First-principles data

PET-MAD-S 1.6 (machine-learned potential) run on Ga2AlN2Sb [P3m1] (remark: doubtful: the cell is unstable against strain in DFT) finished: single-crystal elastic constant C44 = 7.57 GPa, ν_H = 0.329
PET-OMAD-S (machine-learned potential) run on ordered Ga0.75In0.25N [I4/mmm] finished: single-crystal elastic constant C44 = 163.9 GPa, ν_H = 0.256, isotropic aggregate V_P = 6.944 km/s, aggregate shear-wave velocity V_S = 3.975 km/s, Debye temperature derived from elastic moduli = 604.0 K
SevenNet-l3i5 (machine-learned potential) run on TiCrC2 [R-3m] finished: single-crystal elastic constant C44 = 147.2 GPa, ν_H = 0.287, isotropic aggregate V_P = 8.657 km/s, aggregate shear-wave velocity V_S = 4.729 km/s, Debye temperature derived from elastic moduli = 748.2 K
AM05 run on face-centered cubic gold finished: single-crystal elastic constant C44 = 37.14 GPa [measured: C44 = 42 GPa (cubic, single crystal, 296.5 K)]
CHGNet 0.3.0 (machine-learned potential) run on CaCuO2 [P4/mmm] finished: single-crystal elastic constant C44 = 22.61 GPa, ν_H = 0.306, isotropic aggregate V_P = 5.920 km/s, aggregate shear-wave velocity V_S = 3.131 km/s, Debye temperature derived from elastic moduli = 455.0 K
SevenNet-l3i5 (machine-learned potential) run on Ge7Si5 [P3m1] finished: single-crystal elastic constant C44 = 29.53 GPa
DFT (PBEsol) run on ordered In0.5Ga0.5N [P4/mmm] finished: single-crystal elastic constant C44 = 146.6 GPa
DFT (PBEsol) run on ordered Cd0.5Zn0.5O [P3m1] finished: single-crystal elastic constant C44 = 17.05 GPa, ν_H = 0.405, isotropic aggregate V_P = 4.857 km/s, aggregate shear-wave velocity V_S = 1.940 km/s, Debye temperature derived from elastic moduli = 272.7 K
MACE-MPA-0 (machine-learned potential) run on LiFe6Ge3Si [R3m] finished: single-crystal elastic constant C44 = 39.42 GPa
PET-OMAD-S (machine-learned potential) run on WSiC2 [R3m] finished: single-crystal elastic constant C44 = 63.02 GPa
PET-OMAD-S (machine-learned potential) run on Na4HgTl3 [P-4m2] finished: single-crystal elastic constant C44 = 18.66 GPa
MACE-MPA-0 (machine-learned potential) run on Y3LuO6 [R3] finished: single-crystal elastic constant C44 = 67.58 GPa
r2SCAN meta-GGA run on ordered GeTe0.5S0.5 [P4/mmm] finished: single-crystal elastic constant C44 = 27.77 GPa, ν_H = 0.194, isotropic aggregate V_P = 4.658 km/s, aggregate shear-wave velocity V_S = 2.870 km/s, Debye temperature derived from elastic moduli = 329.7 K
SevenNet-l3i5 (machine-learned potential) run on Zr4NbN5 [R-3m] finished: single-crystal elastic constant C44 = 143.4 GPa, ν_H = 0.304, isotropic aggregate V_P = 7.457 km/s, aggregate shear-wave velocity V_S = 3.958 km/s, Debye temperature derived from elastic moduli = 574.9 K
DFT (PBE) run on In2TiMoO6 [P4/mmm] finished: single-crystal elastic constant C44 = 63.62 GPa
SevenNet-0 (machine-learned potential) run on InAlO3 [R3c] finished: single-crystal elastic constant C44 = 71.98 GPa, ν_H = 0.284, isotropic aggregate V_P = 6.723 km/s, aggregate shear-wave velocity V_S = 3.692 km/s, Debye temperature derived from elastic moduli = 558.5 K